Simulation summary

Q: What does DFT-PBE give for BCl4K in Cmc21?
A: The mean atomic volume is 31 Å³/atom.

Task: estimate the DFT (r2SCAN) result for As2Fe3Ge in P-62m.
Answer: largest local moment 2.50 μ_B, magnetization 0.30 T, magnitude of the spin polarisation P at the Fermi energy 21 % and FM stabilisation energy against the most favourable competing order -104 meV per magnetic atom

Task: estimate the DFT-PBE result for hexagonal YAlO3 in P63/mmc.
Answer: bulk modulus B 171 GPa
In the lab, YAlO3 (Pnma) shows a bulk modulus of 192 GPa.

Task: estimate the a fit to the RPA's screening (on r²SCAN's bands) result for CdAl3P3Se in P3m1.
Answer: range-separation parameter μ 1.21 Å⁻¹